CH3N(CH3)CH2CHNCH3/Ni2Al3(10-11) (Al-terminated) / detailed balance with unit sticking on RPBE//rev-vdW-DF2 (remark: the same calculation in rev-vdW-DF2 missed its lab check on binding energies) / log10 k_des (s⁻¹) at 200 °C 3.8 / log10 k_des (s⁻¹) at 300 °C 6.6 / log10 k_des (s⁻¹) at 400 °C 8.5
Al(iPr-amd)(C2H5)2 adsorbed on Al/Cu-terminated θ-CuAl2(101), iPr-amd: N,N'-diisopropylacetamidinate / detailed balance with unit sticking on r2SCAN+rVV10//rev-vdW-DF2 (remark: the same calculation in rev-vdW-DF2 missed its lab check on binding energies) / log10 k_des (s⁻¹) at 200 °C 8.7 / log10 k_des (s⁻¹) at 300 °C 10.8 / log10 k_des (s⁻¹) at 400 °C 12.2
Co(acac)3 adsorbed on Co/Si-terminated CoSi2(110), acac: acetylacetonate / detailed balance with unit sticking on optB88-vdW//rev-vdW-DF2 (remark: the same calculation in rev-vdW-DF2 missed its lab check on binding energies) / log10 k_des (s⁻¹) at 200 °C 1.4 / log10 k_des (s⁻¹) at 300 °C 5.2 / log10 k_des (s⁻¹) at 400 °C 7.8
EtCpH adsorbed on Rh(100), EtCpH: 1-ethylcyclopentadiene / detailed balance with unit sticking on RPBE//rev-vdW-DF2 (remark: the same calculation in rev-vdW-DF2 missed its lab check on binding energies) / log10 k_des (s⁻¹) at 200 °C 10.3 / log10 k_des (s⁻¹) at 300 °C 11.7 / log10 k_des (s⁻¹) at 400 °C 12.7
AlH(CH3)2/NiAl(100) (Al-terminated) / detailed balance with unit sticking on r2SCAN+rVV10//rev-vdW-DF2 (remark: the same calculation in rev-vdW-DF2 missed its lab check on binding energies; some starts fell apart, so it may be short-lived) / log10 k_des (s⁻¹) at 200 °C -7.5 / log10 k_des (s⁻¹) at 300 °C -3.2 / log10 k_des (s⁻¹) at 400 °C -0.1
cyclo[CH(SiI3)CHCHCHCH] adsorbed on Si-terminated Mo5Si3(110) / detailed balance with unit sticking on optB88-vdW//rev-vdW-DF2 (remark: the same calculation in rev-vdW-DF2 missed its lab check on binding energies; some starts fell apart, so it may be short-lived) / log10 k_des (s⁻¹) at 200 °C 0.7 / log10 k_des (s⁻¹) at 300 °C 4.1 / log10 k_des (s⁻¹) at 400 °C 6.4